Computed values

With mBEEF, we obtain for Ru₂CuAl₃ (space group Cmmm) a density of states N(E) averaged over approximately E_F ± 0.2 eV of 0.304 states/eV per atom.
Calculations on ZrHfN₂ (space group Pmmn) (lattice parameters set to ZrTiN₂ values) with v2-sregTM yield a density of states N(E) averaged over approximately E_F ± 0.2 eV of 0.284 states/eV per atom.
Calculations on MgGe₂ (space group R3̄m) (lattice parameters set to MgSi₂ values) with r2SCAN yield a density of states N(E) averaged over approximately E_F ± 0.2 eV of 0.228 states/eV per atom and a Fermi-surface average of v_F of 7.878 10⁵ m/s.
Calculations on GaZn₅ (space group P6̄m2) with LDA yield a density of states N(E) averaged over approximately E_F ± 0.2 eV of 0.227 states/eV per atom.
With BEEF-vdW, we obtain for NbTa₂Mo₃ (space group Amm2) a density of states N(E) averaged over approximately E_F ± 0.2 eV of 0.694 states/eV per atom.
With BEEF-vdW, we obtain for CsCdBi (space group P4/nmm) a density of states N(E) averaged over approximately E_F ± 0.2 eV of 0.140 states/eV per atom.
Calculations on Hf₃NiN (space group Cmcm) with AM05 yield a density of states N(E) averaged over approximately E_F ± 0.2 eV of 0.427 states/eV per atom.
With HISS, we obtain for NbPt (space group P4/mmm) (lattice parameters set to NbRh values) a density of states N(E) averaged over approximately E_F ± 0.2 eV of 0.504 states/eV per atom and a Fermi-surface average of v_F of 7.392 10⁵ m/s.
Calculations on CaPdSiN (space group P4/nmm) with HSE06 (remark: doubtful: the k-mesh, or the interpolation on it, may be too coarse) yield a density of states N(E) averaged over approximately E_F ± 0.2 eV of 0.118 states/eV per atom.
With HSE06, we obtain for ScTiMo₄ (space group F4̄3m) (lattice parameters set to ScHfMo₄ values) a density of states N(E) averaged over approximately E_F ± 0.2 eV of 0.656 states/eV per atom.
With LDA, we obtain for hexagonal ScRuSi a density of states N(E) averaged over approximately E_F ± 0.2 eV of 0.297 states/eV per atom.
With v2-sregTM, we obtain for PbGe (space group Cm) a density of states N(E) averaged over approximately E_F ± 0.2 eV of 0.300 states/eV per atom.
Calculations on YNi₂Zn (space group R3̄m) with PBEsol yield a density of states N(E) averaged over approximately E_F ± 0.2 eV of 0.584 states/eV per atom, a Fermi-surface average of v_F of 3.966 10⁵ m/s, a G_H of 41.90 GPa, a Young's modulus E in the Hill approximation of 110.2 GPa, an elastic stiffness constant C11 of 195.2 GPa and an elastic stiffness constant C12 of 86.05 GPa.
With LDA, we obtain for HfZrTiTeSe₅ (space group P1) a density of states N(E) averaged over approximately E_F ± 0.2 eV of 0.242 states/eV per atom.
With r2SCAN, we obtain for niobium monosulfide (space group I4₁md) a density of states N(E) averaged over approximately E_F ± 0.2 eV of 0.547 states/eV per atom, a Fermi-surface average of v_F of 4.713 10⁵ m/s, a free-carrier plasma energy averaged over all directions of 4.866 eV, a basal-plane Drude plasma energy ħω_p of 5.293 eV, an intraband plasma frequency ω_p (E ∥ c) of 3.874 eV and a bulk resistivity × MFP, directional mean of 11.38 10⁻¹⁶ Ω m².
With r2SCAN, we obtain for Al₅N₂As₃ (space group Cm) a density of states N(E) averaged over approximately E_F ± 0.2 eV of 0.020 states/eV per atom.
With PBEsol, we obtain for LaRhGe (space group P6̄m2) (lattice parameters set to LaNiGe values) a density of states N(E) averaged over approximately E_F ± 0.2 eV of 0.888 states/eV per atom, a Fermi-surface average of v_F of 3.534 10⁵ m/s, a free-carrier plasma energy averaged over all directions of 4.400 eV, a basal-plane Drude plasma energy ħω_p of 4.745 eV, an intraband plasma frequency ω_p (E ∥ c) of 3.611 eV and a bulk resistivity × MFP, directional mean of 11.93 10⁻¹⁶ Ω m².
With MS2, we obtain for HfPt₃B (space group Pm3̄m) a density of states N(E) averaged over approximately E_F ± 0.2 eV of 0.751 states/eV per atom.
With HISS, we obtain for WNi₂ (space group P6/mmm) a density of states N(E) averaged over approximately E_F ± 0.2 eV of 0.478 states/eV per atom, a Fermi-surface average of v_F of 6.865 10⁵ m/s, a G_H of 101.7 GPa, a Young's modulus E in the Hill approximation of 273.9 GPa, an elastic stiffness constant C11 of 468.8 GPa and an elastic stiffness constant C12 of 256.5 GPa.
With HSE06, we obtain for MgTi₄AlC₂ (space group P6̄m2) a density of states N(E) averaged over approximately E_F ± 0.2 eV of 0.361 states/eV per atom.
Calculations on Ta₂Nb₂CN (space group P3m1) with r2SCAN yield a density of states N(E) averaged over approximately E_F ± 0.2 eV of 0.381 states/eV per atom, a free-carrier plasma energy averaged over all directions of 5.243 eV, a basal-plane Drude plasma energy ħω_p of 4.984 eV, an intraband plasma frequency ω_p (E ∥ c) of 5.726 eV, a bulk resistivity × MFP, directional mean of 11.26 10⁻¹⁶ Ω m² and a ρ_0λ within the basal plane of 12.16 10⁻¹⁶ Ω m².
With HISS, we obtain for Sc₂Ge (space group P3̄m1) a density of states N(E) averaged over approximately E_F ± 0.2 eV of 0.512 states/eV per atom and a Fermi-surface average of v_F of 2.424 10⁵ m/s.
With AM05, we obtain for V₃HfCN₃ (space group I4mm) a density of states N(E) averaged over approximately E_F ± 0.2 eV of 0.783 states/eV per atom.
With PBEsol, we obtain for Ti₄MoAl (space group P4/mmm) a density of states N(E) averaged over approximately E_F ± 0.2 eV of 1.248 states/eV per atom, a free-carrier plasma energy averaged over all directions of 4.453 eV, a basal-plane Drude plasma energy ħω_p of 5.334 eV, an intraband plasma frequency ω_p (E ∥ c) of 1.607 eV, a bulk resistivity × MFP, directional mean of 8.026 10⁻¹⁶ Ω m² and a ρ_0λ within the basal plane of 5.660 10⁻¹⁶ Ω m².